Simulation summary

According to r2SCAN+rVV10, Cd3ZnTe4 [I-42m, No. 121] has an energy offset between the first and second valence bands of 0.00 eV.
At the r²SCAN level, Na5Pr4Si4O16F [I-4, No. 82] shows an average Bader volume of Na of 9.1 Å³, an average Bader volume of Pr of 16.3 Å³, an average Bader volume of Si of 2.8 Å³, an average Bader volume of O of 16.4 Å³ and an average Bader volume of F of 13.0 Å³.
According to r²SCAN, Sc3Rh2Al9 [Immm, No. 71] has a DOS at the Fermi level of 0.24 per eV per atom.
According to r²SCAN, Ag3Sn [Imm2, No. 44] has a DOS at the Fermi level of 0.27 per eV per atom.
At the r2SCAN+rVV10 level, La6Sb2TeSe3 [C2/m, No. 12] shows a ρλ figure of merit along the worst transport axis of 29.8 ×10⁻¹⁶ Ω m².
At the r²SCAN level, Fe4BiSb12 [Im-3, No. 204] shows a Fe 3d partial density of states at the Fermi level per eV per Fe atom of 0.45, a Bi 6s partial density of states at the Fermi level per eV per Bi atom of 0.011, a Bi 6p partial density of states at the Fermi level per eV per Bi atom of 0.81, a Sb 5s partial density of states at the Fermi level per eV per Sb atom of 0.019 and a Sb 5p partial density of states at the Fermi level per eV per Sb atom of 0.16.
At the r²SCAN level, Au3InGa7 [R-3c, No. 167] shows a shortest Au–Ga distance of 2.60 Å and a shortest In–Ga distance of 3.25 Å.
At the r²SCAN level, Bi6Ti3TeO18 [P1, No. 1] shows a heat of formation of -2.0 eV atom⁻¹.
According to r2SCAN+rVV10, Cs2Hg2SnI4 [I4/mmm, No. 139] has a tin 5p occupation number per atom of 2.0, an iodine 5p occupation number per atom of 5.5 and an occupied I 5p band center relative to the Fermi level of -2.57 eV.
According to r²SCAN, Pt9AuGa2 [P4/mmm] has an ε2 at 0.5 eV excluding the intraband (Drude) term of 88, an ε2 at 0.75 eV excluding the intraband (Drude) term of 59, an ε2 at 1 eV excluding the intraband (Drude) term of 38, an ε2 at 1.25 eV excluding the intraband (Drude) term of 32, an ε2 at 1.5 eV excluding the intraband (Drude) term of 29 and an ε2 at 2 eV excluding the intraband (Drude) term of 32.
According to r²SCAN, YMgAu4Ga2 [R-3m] has a D(EF) with spin-orbit interaction of 0.33 per eV per atom.
According to r2SCAN+U, CsFe2P5O16 [Pc, No. 7] has a calculated slope of the minimum direct gap vs. ln(V/V0) of -2.63 eV, a d ln M/d ln V of 0.00 and a bulk modulus of 49.7 GPa.